{"formula": "amorphous InGaZnO₄ with a low mass density of 5.24 g cm⁻³", "case": "Zn atom (bonded to 5 O; to 4 O without the defect; 3.94 Å from the defect) at interstitial H (charge -1; as a hydroxyl; nearest metals In at 2.6 Å, In at 2.6 Å, Ga at 2.7 Å, Ga at 2.8 Å and In at 2.8 Å)", "xc": "HSE06 on r2SCAN geometries", "remark": "such values missed their lab check; a learned potential made the glass; metals trap two of the electrons, and in HSE06 such forms are almost never as stable as charge +1", "quadrupole coupling C_Q of ⁶⁷Zn [MHz]": 31.8}